DFT results

| formula | case | functional | EA [eV] |
|---|---|---|---|
| orthorhombic zinc silicon nitride (100) surface | 7.9 Å thick | GGA-PBE | 3.56 |